Computed values

| crystal | space group | system | theory | remark | result |
|---|---|---|---|---|---|
| HfZrO4 | Cmmm | interstitial Mn | DD-RSH-CAM | a lower state may be missing; the carriers may be the host's own; a charge may not be stable; this method missed its lab check | highest stable charge 5 e |
| h-BN-like ZnO with 12.5% In and 6.25% compensating vacancies on the cation sublattice, constrained to be planar | - | stress-free, one quasi-random Zn39In6O48 cell | PBEsol | not checked against measurements | lattice constant a 3.443 Å; lattice constant c 4.545 Å |
| rhombohedral TiBaO3 | - | gold substitutional on titanium, with the pure elements as reservoirs | rev-vdW-DF2 with HSE06 band edges | not checked against measurements | formation energy with Fermi level in mid gap 10.76 eV; most stable charge with Fermi level in mid gap -1 e |
| dissociation of adsorbed CH3OH to adsorbed CH3 and OH on the Mo(321) surface with CO preadsorbed at a coverage of 9.0 nm⁻² | - | 1.11 nm² cell | RPBE//rev-vdW-DF2 | the layer has a lower arrangement that the search missed; the search may have missed a lower arrangement of the layer; the barrier may be too low, as DFT didn't follow the whole path | activation barrier from the adsorbed reactant 1.52 eV; energy of the transition state relative to the gas-phase reactant 1.26 eV |
| GeSe2 (amorphous) | - | reaction Ge-Se + H2 → Ge-H + H-Se of one molecule with one Ge-Se bond, at one 2.4 Å bond picked for a low product, with the attacked Ge bonded to 4 Se, and the leaving Se to 2 Ge at an angle of 79° to the bond, before the molecule comes | r2SCAN+rVV10 | a learned potential made the glass | Bader charge of the attacked Ge 0.99 e; Bader charge of the leaving Se -0.50 e |
| indium phosphide InP | P63mc | wurtzite structure, in tension along [10-10], other stresses relaxed | PBEsol | not checked against measurements | engineering tensile strain at the peak stress 20 % |
| a-InZnO (In:Zn = 1:5) | - | Zn atom (bonded to 4 O; 2.74 Å from the defect) at interstitial H (charge +1; as a hydroxyl; nearest metals Zn at 2.2 Å, Zn at 2.4 Å, Zn at 2.4 Å, Zn at 2.7 Å and In at 2.7 Å) | HSE06 on r2SCAN geometries | such values missed their lab check; a learned potential made the glass; includes a lasting rearrangement of the glass | quadrupole coupling C_Q of ⁶⁷Zn 10.7 MHz |
| chlorinated α-Al2O3(0001) with terminal Cl at 5.1 nm⁻² and bridging OH at 5.1 nm⁻² | - | reaction O-H* + ZrCp(NMe2)3 → O-Zr(C5H5)(NMe2)2* + HNMe2 (first ligand exchange), 1.37 nm² cell | ωB97M-V//r2SCAN+rVV10 | not checked against measurements | reaction energy (from the separated reactants to the adsorbed products, before desorption) 1.14 eV |
| transition state of the gas-phase ligand exchange Rh(hfac)(CO)2 + AlH(CH3)2 → RhH(CO)2 + Al(hfac)(CH3)2 | - | singlet path, step 2 of 2; hfac: hexafluoroacetylacetonate | ωB97X-D3(BJ) | - | magnitude of the imaginary frequency 68 cm-1; Rh-Al distance (additional bond between the two reactants) 2.65 Å; Rh-Al Mayer bond order (additional bond between the two reactants) 0.27; total Hirshfeld charge on the first reactant's atoms 0.09 e |
| *RuO4 → *RuO3 + *O on CH3*-precovered Ru(0001), 5.9 CH3* nm⁻² | - | 1.02 nm² cell | optB88-vdW//rev-vdW-DF2 | the same calculation in rev-vdW-DF2 missed its lab check on clean surfaces' barriers; any barrier to entering the layer is left out | energy of the transition state relative to the gas-phase reactant -3.96 eV |
| zinc-blende SiC | - | boron-vacancy pair (B_Si–Vac_Si), 3C polytype, charge -1, spin 1, about Cs symmetry, nucleus: Si with 4 C at 1.84 to 1.90 Å, 1.84 Å from the atom with the most spin | HSE06 | the ground state is unsure; may be spin-contaminated; the isotropic part lacks core polarization | principal ²⁹Si hyperfine value (smallest in size) 14.9 MHz; principal ²⁹Si hyperfine value (middle in size) 15.1 MHz; principal ²⁹Si hyperfine value (largest in size) 15.7 MHz |
| rutile TiO2 | P42/mnm | Mg on Ti's site next to Mg on Ti's site, charge -1, spin 1/2, about C1 symmetry, nucleus: Ti with 6 O at 1.80 to 2.16 Å, 2.16 Å from the atom with the most spin | r2SCAN on HSE06 geometries | this charge is never the stable one | quadrupole coupling eQVzz/h of ⁴⁷Ti -42.6 MHz; net spin on the atom (in its Voronoi cell) -0.008 electrons |